DFT results

HISS predicts that As on Ga's site with added H near the interface of Al2O3 on cation-terminated In0.5Ga0.5As(001) (d = 3.1 Å into In0.5Ga0.5As, measured from interface 1 (Al2O3 on the upper, cation-terminated (001) face of In0.5Ga0.5As)) (remark: one site in one model; one charge is only metastable; its depth differs with its charge; the same calculation in HSE06 missed its lab check) has an ε(0/-1) − E_VBM, In0.5Ga0.5As of 0.91 eV.
TASK predicts that a Ga vacancy near the interface of pseudomorphic In0.5Ga0.5As on InP(001) (8.1 Å into the In0.5Ga0.5As from interface 1, at a site bonded to 4 As) (remark: one site in one model; a metastable level in HSE06; the same calculation in HSE06 missed its lab check) has an ε(-2/-3) − E_VBM, In0.5Ga0.5As of 0.51 eV.
HSE06 predicts that a vacant As site close to the coherent, pseudomorphic In0.5Al0.5As/In0.5Ga0.5As(001) interface (3.7 angstroms inside the In0.5Ga0.5As from interface 1, at a site with 2 Ga and 2 In bonds) (remark: one site in one model; one charge is only metastable; not converged with the cell's size; this method missed its lab check) has an ε(+1/-1) − E_VBM, In0.5Ga0.5As of 0.74 eV, a thermodynamic transition level (+1/-1), energy below the conduction band edge of In0.5Ga0.5As of -0.23 eV, an ε(+1/-1) − E_VBM, In0.5Al0.5As of 0.96 eV, a thermodynamic transition level (+1/-1), energy below the conduction band edge of In0.5Al0.5As of 0.37 eV, an ε(0/-1) − E_VBM, In0.5Ga0.5As of 0.70 eV and a thermodynamic transition level (0/-1), energy below the conduction band edge of In0.5Ga0.5As of -0.19 eV.